DFT results

formula, space group, case, method, remark, result
O-vacancy defect near the Hf0.5Zr0.5O2(100) (orthorhombic)/SiO2 (amorphous) interface, -, "5.7 Å into orthorhombic Hf0.5Zr0.5O2 from interface 2, site bonded to 2 Hf + 1 Zr", TASK, one site in one model; a metastable level in HSE06; the defect moves or rebonds away from this site; a nearby site is lower; a lower state of another sort isn't counted; the same calculation in HSE06 missed its lab check, transition level above valence band of orthorhombic Hf0.5Zr0.5O2 (+2/+1) 4.76 eV
"K–Cr pair (neutral atoms, isolated)", -, "projectile: K, target: Cr at rest, energy: lab frame, scattering: classical, potential: repulsive part, state: lowest found", scalar-relativistic r2SCAN, not checked against measurements, nuclear stopping cross section (at 175 eV) 281 eV Å²; nuclear stopping cross section (at 526 eV) 483 eV Å²; nuclear stopping cross section (at 1752 eV) 823 eV Å²; nuclear stopping cross section (at 5256 eV) 1150 eV Å²
a-MgSiO3, -, "reaction Mg-O + H2O → Mg-OH + H-O of one molecule with one Mg-O bond, at one 3.04 Å bond picked as typical, with the attacked Mg bonded to 5 O, and the leaving O to 2 Si at angles of 77° and 149° to the bond", r2SCAN+rVV10, a learned potential made the glass; other bonds change too; the attacked bond doesn't fully break; counted from a lower form of the glass, zero-point correction to the transition-state energy (relative to the free gas and the empty glass) 0.07 eV; zero-point correction to the reaction energy (from the free gas and the empty glass) 0.10 eV
wurtzite ZnO, P63mc, "Cu on Zn's site next to interstitial H, in its lowest form at each charge", hybrid DFT (HSE06), not checked against measurements, transition level above valence band (+1/0) 1.72 eV; pressure coefficient of the transition level's height above the valence band (+1/0) -8 meV/GPa; pressure coefficient of the transition level's depth below the conduction band (+1/0) 24 meV/GPa
180° ferroelectric domain wall lying in the (31-40) plane of wurtzite LiI, -, "kinked IDB*, kink spacing 3½ cells, migrating by kink motion", HSE06 on r2SCAN+rVV10 geometries, not checked against measurements, wall energy 23.7 mJ/m²; barrier for the whole wall to move one step 13.4 mJ/m²
the reaction Ni(dmap)* + H* → Ni* + Hdmap* on Si-terminated NiSi2(111), -, "Hdmap: 1-dimethylamino-2-propanol, dmap: 1-dimethylamino-2-propoxide", rev-vdW-DF2, "the saddle is only one stage's, and another may be higher; DFT didn't follow the whole path", Ni-N distance in the transition state (breaking bond) 3.27 Å; O-H distance in the transition state (forming bond) 0.98 Å; magnitude of the transition state's imaginary frequency (rigid slab) 47 cm-1; net Bader charge on the adsorbate in the transition state -0.27 e; zero-point correction to the forward barrier 0.03 eV
"initially bare amorphous InGaZnO4, after replacing 3.4 O per nm² by 2 Cl each", -, 1.16 nm² cell, r2SCAN+rVV10, "a rebuilt layer, which a real surface needn't reach; from a provisional projection; one patch of a glass that a learned potential made", mean ICOHP of the intact back bonds to O before the modification (surface Zn bonded to 1 Cl of the added atoms) -1.88 eV; mean ICOHP of the intact back bonds to O after the modification (surface Zn bonded to 1 Cl of the added atoms) -1.69 eV
Lu3Ni7B2, P63/mmc, r2SCAN structure, DFT (r2SCAN), -, mean Fermi velocity 3.25 ×10⁵ m/s
the gas-phase dissociative ionization e⁻ + OsBr2 → OsBr + Br⁺ + 2 e⁻, -, -, B2GP-PLYP-D3(BJ)//ωB97X-D3(BJ), "not checked against measurements; includes a large, rough spin-orbit shift", thermochemical threshold energy at 0 K 15.23 eV
RhAl deposition via Rh(CH2CHCH2)3(g) + Al(CH3)3(g) → RhAl(s) + 2 CH3CHCH2(g) + 3 C2H4(g), -, -, ωB97M-V with measured sublimation enthalpies and rev-vdW-DF2's formation energy of the solid, this method missed its lab check, reaction enthalpy at 298 K -2.43 eV
second intermediate in the aqueous cleavage of the Si-N bond of Si(OSi(OH)3)(OH)2-NHSiH3 (a cluster model of nitride with silica on it) by OH⁻, -, "3 further explicit waters, etchant at 1 mol/L, associative path; at this point: adduct", B3LYP-D4/C-PCM, -, Si-N distance (bond to the leaving group) 2.112 Å
Cu substituting for Co at the coincidence interface of Si-terminated CoSi2(111) with Ta-terminated WC-type TaN(0001), -, "interfacial solute density of one atom per 0.86 nm², 7:12 surface cells in coincidence at 10.9°, TaN side strained by -2.2% and -2.2%", RPBE, "the same calculation in r2SCAN missed its lab check; an idealized interface, with no sites tried inside the TaN; the conductor would break within itself first", Rice-Wang change in the work of separation per solute atom (negative if embrittling) (solute on the CoSi2 fracture surface) -0.54 eV
bare (111)-oriented copper surface, -, "Si atom (in ISi; bonded to I, and to 3 Cu of the surface) of reacted SiI4 (split into ISi (on Cu) and 3 × I (on Cu)), adsorption density 1.14 nm⁻²", PBEsol ΔSCF on r2SCAN+rVV10 geometries, "its lab check passed, but had no case like this; other products may be lower", "core-level Si 2p3/2 binding energy (from the Fermi level, calibrated to one measured line) 99.61 eV"
"Mo (110), bare", -, "reaction Mo(cht)(CO)3 → Mo(cht)(CO)3* (between the inhibitors; Mo(cht)(CO)3 = tricarbonyl(cycloheptatriene)molybdenum) at a full inhibitor layer of (dimethylamino)trimethylsilane (bound by SiMe3(NMe2) → SiC5H14N* + ½ H2; 2.0 per nm²), 1.54 nm² periodic slab model", r2SCAN+rVV10, "not checked against measurements; the inhibitors move aside, over an unknown barrier", reaction energy (from the separated reactants to the adsorbed products) -4.75 eV
"AlN(10-10), with one OH on each top Al and one H on each top N, after adsorbing 2.2 HF per nm²", -, in-plane supercell area: 0.93 nm2, RPBE//r2SCAN+rVV10, "a rebuilt layer, which a real surface needn't reach; the starting surface has a lower form", shift of the vacuum level from the unmodified surface (against the potential deep in the slab) -0.85 eV
CH3NCH2 adsorbed on Hf/N-terminated HfN(100), -, -, RPBE//rev-vdW-DF2, the same calculation in rev-vdW-DF2 missed its lab check; the program warned about an electronic state, "adsorption energy (negative if bound) -1.34 eV; formation energy (against CH4(g), NH3(g) and H2(g)) 1.98 eV"